First-principles data

HSE06 gives a Si atom (bonded to 1 H at 1.46 Å and 3 O at 1.61 to 1.62 Å; 2.6 Å into the amorphous SiO2 from the interface) in a stack of SiO2 on (001) silicon (model 2) (remark: one small model of the interface) a ground-state Si partial charge from intrinsic atomic orbitals of 1.57 e.